Simulation summary

formula  symmetry  case  functional  result
C6 Li1 Si6  No. 156  temperature: 300  Boltzmann equation in r2SCAN  BTE-calculated mean phonon thermal conductivity κph at 300 K using the r²SCAN functional 82.57 W/(m K); mean fractional phonon linewidth ⟨Γ/ω⟩ at T = 300 K from r²SCAN 0.3 %; fractional contribution of intermode tunnelling to κph at T = 300 K from the phonon Boltzmann equation in r2SCAN 0.41 %
As4 Ca1 Cu1 Lu1 Zn3  No. 156  temperature: 300  Boltzmann equation in r2SCAN  BTE-calculated mean phonon thermal conductivity κph at 300 K using the r²SCAN functional 2.71 W/(m K); lowest directional κL at 300 K (r2SCAN, phonon BTE) 1.39 W/(m K); anisotropy factor κ_lat(max)/κ_lat(min) at T = 300 K from the BTE with the r2SCAN meta-GGA 2.42; mean relative phonon linewidth at 300 K (BTE, r2SCAN) 3.51 %; fractional contribution of intermode tunnelling to κph at T = 300 K from the phonon Boltzmann equation in r2SCAN 7.41 %
Be1 Ca1 O2  No. 152  temperature: 300, grain: 20  Boltzmann equation in r2SCAN  BTE-calculated mean phonon thermal conductivity κph at 300 K using the r²SCAN functional 9.37 W/(m K); lowest directional κL at 300 K (r2SCAN, phonon BTE) 8.77 W/(m K); anisotropy factor κ_lat(max)/κ_lat(min) at T = 300 K from the BTE with the r2SCAN meta-GGA 1.20; mean relative phonon linewidth at 300 K (BTE, r2SCAN) 1.65 %; fractional contribution of intermode tunnelling to κph at T = 300 K from the phonon Boltzmann equation in r2SCAN 5.07 %; r2SCAN orientationally averaged lattice thermal conductivity κ_lat for 20 nm grains at 300 K 3.6 W/(m K)
ordered Mg0.5Zn0.5O  No. 156  temperature: 300, grain: 20  Boltzmann equation in r2SCAN  BTE-calculated mean phonon thermal conductivity κph at 300 K using the r²SCAN functional 45.83 W/(m K); lowest directional κL at 300 K (r2SCAN, phonon BTE) 35.41 W/(m K); anisotropy factor κ_lat(max)/κ_lat(min) at T = 300 K from the BTE with the r2SCAN meta-GGA 1.44; mean relative phonon linewidth at 300 K (BTE, r2SCAN) 0.86 %; fractional contribution of intermode tunnelling to κph at T = 300 K from the phonon Boltzmann equation in r2SCAN 0.24 %; r2SCAN orientationally averaged lattice thermal conductivity κ_lat for 20 nm grains at 300 K 12.4 W/(m K)
Al1 Mo1 O4  No. 12  temperature: 300  Boltzmann equation in r2SCAN  BTE-calculated mean phonon thermal conductivity κph at 300 K using the r²SCAN functional 27.27 W/(m K); lowest directional κL at 300 K (r2SCAN, phonon BTE) 17.04 W/(m K); anisotropy factor κ_lat(max)/κ_lat(min) at T = 300 K from the BTE with the r2SCAN meta-GGA 2.15; mean relative phonon linewidth at 300 K (BTE, r2SCAN) 1.02 %; fractional contribution of intermode tunnelling to κph at T = 300 K from the phonon Boltzmann equation in r2SCAN 2.21 %
B6 Cr1 Li2 Mg1 P12 Re2  No. 8  temperature: 300  Boltzmann equation in r2SCAN  BTE-calculated mean phonon thermal conductivity κph at 300 K using the r²SCAN functional 11.69 W/(m K); lowest directional κL at 300 K (r2SCAN, phonon BTE) 2.49 W/(m K); anisotropy factor κ_lat(max)/κ_lat(min) at T = 300 K from the BTE with the r2SCAN meta-GGA 6.73; mean relative phonon linewidth at 300 K (BTE, r2SCAN) 0.57 %; fractional contribution of intermode tunnelling to κph at T = 300 K from the phonon Boltzmann equation in r2SCAN 3.43 %
Be3 Se4 Zn1  No. 215  temperature: 300  Boltzmann equation in r2SCAN  BTE-calculated mean phonon thermal conductivity κph at 300 K using the r²SCAN functional 28.09 W/(m K); r2SCAN phonon thermal conductivity κph in the direction of poorest heat conduction at 300 K 28.1 W/(m K); anisotropy factor κ_lat(max)/κ_lat(min) at T = 300 K from the BTE with the r2SCAN meta-GGA 1.00; mean relative phonon linewidth at 300 K (BTE, r2SCAN) 0.50 %; fractional contribution of intermode tunnelling to κph at T = 300 K from the phonon Boltzmann equation in r2SCAN 0.64 %
O4 Sb1 Sc1  No. 14  temperature: 300  Boltzmann equation in r2SCAN  BTE-calculated mean phonon thermal conductivity κph at 300 K using the r²SCAN functional 21.80 W/(m K); lowest directional κL at 300 K (r2SCAN, phonon BTE) 20.43 W/(m K); anisotropy factor κ_lat(max)/κ_lat(min) at T = 300 K from the BTE with the r2SCAN meta-GGA 1.20; mean relative phonon linewidth at 300 K (BTE, r2SCAN) 1.06 %; fractional contribution of intermode tunnelling to κph at T = 300 K from the phonon Boltzmann equation in r2SCAN 1.51 %
LaCd2ZnP3  Cmcm  temperature: 300  Boltzmann equation in r2SCAN  BTE-calculated mean phonon thermal conductivity κph at 300 K using the r²SCAN functional 4.87 W/(m K); lowest directional κL at 300 K (r2SCAN, phonon BTE) 1.19 W/(m K); anisotropy factor κ_lat(max)/κ_lat(min) at T = 300 K from the BTE with the r2SCAN meta-GGA 5.67; mean relative phonon linewidth at 300 K (BTE, r2SCAN) 2.39 %; fractional contribution of intermode tunnelling to κph at T = 300 K from the phonon Boltzmann equation in r2SCAN 2.61 %
Sc1 Si2 Te6 Tl3  No. 163  temperature: 300  Boltzmann equation in r2SCAN+rVV10  BTE-calculated mean phonon thermal conductivity κph at 300 K using the r²SCAN functional 0.46 W/(m K); lowest directional κL at 300 K (r2SCAN, phonon BTE) 0.37 W/(m K); anisotropy factor κ_lat(max)/κ_lat(min) at T = 300 K from the BTE with the r2SCAN meta-GGA 1.37; mean relative phonon linewidth at 300 K (BTE, r2SCAN) 3.40 %; fractional contribution of intermode tunnelling to κph at T = 300 K from the phonon Boltzmann equation in r2SCAN 21.00 %
Ag1 Ga1 Te4 Zn2  No. 121  temperature: 300  Boltzmann equation in r2SCAN  BTE-calculated mean phonon thermal conductivity κph at 300 K using the r²SCAN functional 4.51 W/(m K); lowest directional κL at 300 K (r2SCAN, phonon BTE) 4.31 W/(m K); anisotropy factor κ_lat(max)/κ_lat(min) at T = 300 K from the BTE with the r2SCAN meta-GGA 1.07; mean relative phonon linewidth at 300 K (BTE, r2SCAN) 1.42 %; fractional contribution of intermode tunnelling to κph at T = 300 K from the phonon Boltzmann equation in r2SCAN 1.92 %
Ag1 Cd1 Li1 Se4 Sn1  No. 7  temperature: 300  Boltzmann equation in r2SCAN  BTE-calculated mean phonon thermal conductivity κph at 300 K using the r²SCAN functional 1.21 W/(m K); lowest directional κL at 300 K (r2SCAN, phonon BTE) 1.07 W/(m K); anisotropy factor κ_lat(max)/κ_lat(min) at T = 300 K from the BTE with the r2SCAN meta-GGA 1.25; mean fractional phonon linewidth ⟨Γ/ω⟩ at T = 300 K from r²SCAN 3.4 %; fractional contribution of intermode tunnelling to κph at T = 300 K from the phonon Boltzmann equation in r2SCAN 7.47 %